Computed values

We ran r²SCAN+rVV10 on C<sub>2</sub>H<sub>10</sub>N<sub>2</sub>O<sub>8</sub>P<sub>2</sub>Zn<sub>2</sub> [C2/c, monoclinic] and found that its 2p orbital population per N atom (occupied states) is 4.0, its normalized first moment of the occupied N 2p projected density of states about the VBM is -7.01 eV, its 1s orbital population per H atom (occupied states) is 0.5, its normalized first moment of the occupied H 1s projected density of states about the VBM is -6.09 eV, its 3d orbital population per Zn atom (occupied states) is 9.9 and its normalized first moment of the occupied Zn 3d projected density of states about the VBM is -3.87 eV. When YSc<sub>2</sub>Ga<sub>9</sub> [P4/mmm, tetragonal] is calculated with r²SCAN, the unscreened Drude plasma frequency ħω_p is 6.41 eV, the energy of the lowest plasmon mode is 14.46 eV, the −ε<sub>1</sub>/ε<sub>2</sub> at 633 nm is 0.28, the solar absorptance of an opaque sample is 30 %, the daylight transmission at 10 nm thickness is 11 % and the spectral width of the hyperbolic regime is 0.00 eV. We ran r²SCAN on Sr<sub>2</sub>Pt<sub>3</sub>AuSb<sub>4</sub> [P-4m2, tetragonal] and found that its average Bader volume of Sr is 19.4 Å3, its average Bader volume of Pt is 26.4 Å3, its average Bader volume of Au is 24.7 Å3 and its average Bader volume of Sb is 24.0 Å3. When La<sub>2</sub>Pd<sub>4</sub>CuSi<sub>3</sub> [P-4m2, tetragonal] is calculated with r²SCAN, the 5d orbital population per La atom (occupied states) is 2.1, the occupied La 5d band centre relative to E<sub>F</sub> is -2.57 eV, the 4f orbital population per La atom (occupied states) is 0.2, the occupied La 4f band centre relative to E<sub>F</sub> is -2.11 eV, the 4d orbital population per Pd atom (occupied states) is 9.2 and the occupied Pd 4d band centre relative to E<sub>F</sub> is -3.76 eV. We ran r²SCAN on C<sub>10</sub>H<sub>20</sub>I<sub>8</sub>S<sub>4</sub> [P-1, triclinic] and found that its non-SOC r2SCAN band gap is 2.11 eV. When the 99Ru Mössbauer spectrum of TlZnRuCl6 [P312] is calculated with r²SCAN+rVV10, the Ru isomer shift relative to Ru metal is -0.64 mm/s, the quadrupolar coupling constant at the Ru nucleus is -1.38 mm/s, the Ru-site V<sub>zz</sub> is -17.8 ×10²¹ V/m² and the (V<sub>xx</sub> − V<sub>yy</sub>)/V<sub>zz</sub> at the Ru site is 0.49. We ran HSE on LaI2Cl [Cmcm] and found that its calculated smallest valence-to-conduction band separation at the same k-point is 3.61 eV, its calculated band gap including spin-orbit coupling is 3.37 eV and its calculated direct gap E<sub>g</sub>,dir with spin-orbit coupling included is 3.41 eV. We ran r²SCAN+U on CaMo(BO<sub>3</sub>)<sub>2</sub> [C2/c, monoclinic] and found that its B/G is 2.48, its longitudinal sound velocity v<sub>L</sub> is 6.97 km s⁻¹, its transverse sound velocity is 3.57 km s⁻¹, its average speed of sound is 4.00 km s⁻¹, its characteristic Debye temperature Θ is 534 K and its κ<sub>L</sub>,min is 1.6 W m-1 K-1. We ran r²SCAN on Sc<sub>4</sub>Mg<sub>3</sub>Fe [P4/mmm, tetragonal] and found that its logarithmic derivative of the magnetic moment with respect to volume is 1.44 and its bulk modulus (K) is 53.3 GPa. When Sn<sub>2</sub>SiS<sub>4</sub> [P2<sub>1</sub>/m, monoclinic] is calculated with r²SCAN+rVV10, the 5s orbital population per Sn atom (occupied states) is 1.9, the normalized first moment of the occupied Sn 5s projected density of states about the VBM is -5.11 eV, the 5p orbital population per Sn atom (occupied states) is 1.6, the 3p orbital population per Si atom (occupied states) is 2.2, the 3p orbital population per S atom (occupied states) is 4.6 and the normalized first moment of the occupied S 3p projected density of states about the VBM is -2.67 eV. We ran r²SCAN on Ta<sub>4</sub>FeC<sub>2</sub> [Cmcm, orthorhombic] and found that its 5d orbital population per Ta atom (occupied states) is 3.9, its occupied Ta 5d band centre relative to E<sub>F</sub> is -3.37 eV, its 3d orbital population per Fe atom (occupied states) is 6.8, its occupied Fe 3d band centre relative to E<sub>F</sub> is -2.33 eV, its 2p orbital population per C atom (occupied states) is 3.3 and its occupied C 2p band centre relative to E<sub>F</sub> is -4.80 eV. When C6H2Cl3I [P21/c] is calculated with r²SCAN+rVV10 shifted to the HSE06 gap, the long-wavelength limit of the optical refractive index n<sub>∞</sub> is 1.90, the ε<sub>∞</sub> is 3.62, the optical constant n at 589 nm is 1.96, the long-wavelength birefringence is 0.474, the birefringence value (Δn) at λ = 589 nm is 0.538 and the Abbe number (ν<sub>d</sub>) is 20. We ran r²SCAN+rVV10 on Sn<sub>4</sub>Se<sub>3</sub>S<sub>2</sub> [C2/m, monoclinic] and found that its DOS(E<sub>F</sub>) is 0.34 per eV per atom. We ran r²SCAN+rVV10 on cubic trimagnesium diantimonide and found that its average Bader volume of Mg is 8.0 Å3 and its average Bader volume of Sb is 61.0 Å3. We ran r²SCAN+rVV10 on Tl<sub>2</sub>BiPuS<sub>4</sub> [P2/m, monoclinic] and found that its Bi-site V<sub>zz</sub> is 6.12 ×10²¹ V/m², its (V<sub>xx</sub> − V<sub>yy</sub>)/V<sub>zz</sub> at the Bi site is 0.61, its absolute value of the nuclear quadrupole coupling constant of bismuth is 62.4 MHz and its highest Bi NQR frequency is 10.1 MHz. When Sr<sub>2</sub>AuIn<sub>3</sub> [Fmmm, orthorhombic] is calculated with r²SCAN, the R(450 nm) is 40 %, the R(550 nm) is 56 %, the R(633 nm) is 66 % and the R(650 nm) is 67 %.